Calculated properties

C49 HfSi2 was studied in r2SCAN+SOC (remark: not checked against measurements), where its areal ballistic conductance for transport normal to the (111) plane equals 0.372 ×10¹⁵ S/m² and its average Sharvin conductance per unit area over all plane orientations equals 0.334 ×10¹⁵ S/m². Within r²SCAN, L12 Cu3Au (Pm-3m) (r2SCAN structure) is found to have an areal ballistic conductance for transport normal to the (001) plane of 0.782 ×10¹⁵ S/m², an areal ballistic conductance for transport normal to the (110) plane of 0.834 ×10¹⁵ S/m² and an areal ballistic conductance for transport normal to the (111) plane of 0.832 ×10¹⁵ S/m². B2 PdCu (r2SCAN structure) was studied in HSE, where its areal ballistic conductance for transport normal to the (001) plane equals 0.670 ×10¹⁵ S/m², its areal ballistic conductance for transport normal to the (110) plane equals 0.567 ×10¹⁵ S/m² and its areal ballistic conductance for transport normal to the (111) plane equals 0.596 ×10¹⁵ S/m². Nb5GaSn2 (I4/mcm, no. 140) (r2SCAN structure) was studied in r2SCAN+SOC, where its areal ballistic conductance for transport normal to the (001) plane equals 0.384 ×10¹⁵ S/m², its areal ballistic conductance for transport normal to the (100) plane equals 0.259 ×10¹⁵ S/m², its areal ballistic conductance for transport normal to the (110) plane equals 0.263 ×10¹⁵ S/m², its areal ballistic conductance for transport normal to the (101) plane equals 0.377 ×10¹⁵ S/m² and its areal ballistic conductance for transport normal to the (111) plane equals 0.365 ×10¹⁵ S/m². D022 TaPd3 (I4/mmm, no. 139) was studied in GGA-PBEsol (remark: not checked against measurements), where its areal ballistic conductance for transport normal to the (001) plane equals 0.461 ×10¹⁵ S/m², its areal ballistic conductance for transport normal to the (100) plane equals 0.505 ×10¹⁵ S/m², its areal ballistic conductance for transport normal to the (110) plane equals 0.544 ×10¹⁵ S/m², its areal ballistic conductance for transport normal to the (101) plane equals 0.493 ×10¹⁵ S/m², its areal ballistic conductance for transport normal to the (111) plane equals 0.533 ×10¹⁵ S/m² and its average Sharvin conductance per unit area over all plane orientations equals 0.504 ×10¹⁵ S/m². Within HSE, YNiAl2 (Cmcm, no. 63) (r2SCAN structure, axes a < c < b) is found to have an areal ballistic conductance for transport normal to the (111) plane of 0.483 ×10¹⁵ S/m². Within r2SCAN+SOC, Heusler LiPd2Ge (Fm-3m, no. 225) (r2SCAN structure) (remark: the lattice has imaginary phonons at 295 K in one or more functionals) is found to have an areal ballistic conductance for transport normal to the (001) plane of 0.959 ×10¹⁵ S/m², an areal ballistic conductance for transport normal to the (110) plane of 0.946 ×10¹⁵ S/m² and an areal ballistic conductance for transport normal to the (111) plane of 0.954 ×10¹⁵ S/m². Within r²SCAN, Mg3Ir (P6_3/mmc, no. 194) (r2SCAN structure) is found to have an areal ballistic conductance for transport normal to the (0001) plane of 0.490 ×10¹⁵ S/m², an areal ballistic conductance for transport normal to the (10-10) plane of 0.444 ×10¹⁵ S/m², an areal ballistic conductance for transport normal to the (11-20) plane of 0.444 ×10¹⁵ S/m² and an areal ballistic conductance for transport normal to the (10-11) plane of 0.492 ×10¹⁵ S/m².